DFT results

- LiF (space group Fm-3m), +0.8% uniaxial strain along [001]: DFT-LDA static εr 8 [experiment: unstrained LiF (Fm-3m): static permittivity = 9.1 (single crystal, 293 to 298 K, at 10 GHz)]
- zincblende magnesium telluride: DFT (PBEsol) static εr 8 [experiment: MgTe (β, wurtzite, P63mc): static permittivity = 6.1]